DFT results

CuInSO (C2/m, monoclinic)
functional: r2SCAN+D3(BJ)
mean electron effective mass: 0.30 electron masses

Ge3Si7 (R3m)
functional: AM05
mean electron effective mass: 0.26 electron masses

YAgSSe (P2₁, monoclinic)
functional: rMS-RPBEl
mean electron effective mass: 0.36 electron masses

TiSiC₂ (P6₃mc, hexagonal)
functional: EV93
mean electron effective mass: 0.43 electron masses

HgZn5S4Te2 (Cm)
functional: DFT (PBEsol)
mean electron effective mass: 0.10 electron masses

CaSrGe (F4̄3m, cubic)
functional: DFT-LDA
mean electron effective mass: 0.51 electron masses

KLiMgSe₂ (I4̄m2, tetragonal)
functional: DFT (r2SCAN)
mean electron effective mass: 0.26 electron masses

BeNbOsGa (F4̄3m, cubic)
functional: MN15-L
mean electron effective mass: 0.49 electron masses

NaAg₂Cl₃ (Immm, orthorhombic)
functional: DFT (r2SCAN)
mean electron effective mass: 0.37 electron masses

ZnTlAlSe₂STe (P1, triclinic)
functional: rVV10
mean electron effective mass: 0.13 electron masses

InSe₃ (P1, triclinic)
functional: HLE17
mean electron effective mass: 0.38 electron masses

NaInGeO₄ (I4̄, tetragonal)
functional: DFT (r2SCAN)
mean electron effective mass: 0.41 electron masses